Calculated properties

crystal & symmetry & method & crystallographic density D$_{x}$ [g/cc] \\
\hline
rhodium(III) oxide hydroxide & #31 & r2SCAN+D4 & 6.91 \\